formula & space group & system & theory & remark & result \\
\hline
AuMgBa & P4/nmm & - & HSEsol & - & electronic DOS in a window of about ±0.2 eV centered on the Fermi energy 0.610 states/eV per atom \\
MoCS & Cmc21 & (010) surface, 15.1 Å film & PET-OMat-S (machine-learned potential) & - & surface energy 0.4 J m⁻² \\
CoYGe$_2$(100) slab & Cmcm & 10.2 Å film & optB86b-vdW & doubtful: it includes the strain energy of another functional's geometry & surface energy 1.6 J m⁻² \\
PbRa$_2$TeO$_6$(110) slab & Fm-3m & 12.3 Å film & r²SCAN+rVV10 & - & E$_{vac}$ − E$_{CBM}$ 3.0 eV \\
Co$_3$Rh$_3$Mo$_2$ & P-6m2 & neutral Mo vacancy defect (Vac$_{Mo}$) (site 2 of 2), 24-atom cell, from the pure elements & DFT-PBEsol & - & formation energy E$_f$ 3.0 eV \\
CrB-type YSi & Cmcm & Sc substituting for Y, 1 in 16 & r²SCAN+SOC & - & electronic DOS in a window of about ±0.4 eV centered on the Fermi energy 0.492 states/eV per atom \\
Ni$_2$LiIO$_6$ & R3 & neutral I vacancy defect (Vac$_{I}$), 40-atom cell & mTASK & doubtful: the run may have ended in a false, metastable or unconverged electronic or spin state & net magnetic moment of the simulation cell (spin only) 7 Bohr magnetons \\
Be2ZnSe3 & Cc & (010) surface, 5.6 Å film & DFT-PBEsol & - & E$_{vac}$ − E$_{CBM}$ 4.0 eV \\
SnGe$_2$Se$_6$ & C2/c & - & PET-MAD-S 1.6+D3(BJ) (machine-learned potential) & - & cell volume per atom 28 Å³/atom \\
ZnRhSr(100) slab & P4/nmm & 6.7 Å film & HSE03 & doubtful & work function φ 3.2 eV \\
SnMo$_6$Se$_8$ & R-3 & neutral Mo vacancy defect (Vac$_{Mo}$), 30-atom cell, from the pure elements & hybrid DFT (HSE06) & doubtful: it includes the strain energy of another functional's geometry & formation energy E$_f$ 2.3 eV \\
BiAgOSe & P4/nmm & - & N12 & - & average electron effective mass 0.13 m_e \\